Simulation summary

* Ca4MgRh in C2/c, monoclinic: r²SCAN states at the Fermi level per eV per atom of its element (Ca 3d) 0.50, states at the Fermi level per eV per atom of its element (Rh 4d) 0.20
* RbTlSbF5 in Cmcm, orthorhombic: r²SCAN mean electron mass 0.90 m_e